Relaxed structures from a DFT study of the gas-phase protolysis ScCp2Cl + CH3OH → Sc(CH3O)CpCl + CpH

They can include metastable forms and fragments. Learned potentials proposed many of the starting structures.

A free molecule (6 C, 1 Cl, 8 H, 1 O and 1 Sc atoms, singlet), relaxed in ωB97X-D3(BJ):
17
pbc="F F F"
Sc -0.958 -0.083 0.364
C 0.302 -3.048 0.369
H 0.394 -3.503 1.371
H -0.222 -3.767 -0.285
H 1.32 -2.892 -0.035
O -0.402 -1.844 0.439
C 0.181 1.056 -1.456
H 0.097 0.664 -2.471
C -0.678 2.018 -0.856
H -1.554 2.477 -1.316
C -0.223 2.248 0.463
H -0.688 2.913 1.191
C 0.919 1.428 0.682
H 1.503 1.374 1.602
C 1.177 0.705 -0.51
H 1.975 -0.022 -0.66
Cl -3.143 0.275 1.109

The reactants' complex (11 C, 1 Cl, 14 H, 1 O and 1 Sc atoms, singlet), relaxed in ωB97X-D3(BJ):
28
pbc="F F F"
Sc -0.469 0.229 0.076
C -0.007 1.329 2.22
H 0.329 2.365 2.219
C -1.351 0.889 2.263
H -2.238 1.524 2.275
C -1.35 -0.529 2.248
H -2.234 -1.165 2.232
C -0.006 -0.963 2.197
H 0.327 -2 2.153
C 0.828 0.182 2.167
H 1.917 0.181 2.13
C 0.255 0.597 -2.261
H -0.083 -0.103 -3.025
C 1.436 0.492 -1.476
H 2.19 -0.293 -1.544
C 1.475 1.597 -0.598
H 2.254 1.807 0.134
C 0.31 2.376 -0.822
H 0.041 3.294 -0.299
C -0.432 1.763 -1.861
H -1.393 2.098 -2.249
Cl -2.756 -0.162 -0.69
C 0.487 -2.742 -1.352
H 1.459 -2.721 -0.842
H 0.137 -3.785 -1.407
H 0.604 -2.336 -2.37
O -0.415 -1.959 -0.576
H -1.317 -1.966 -0.943
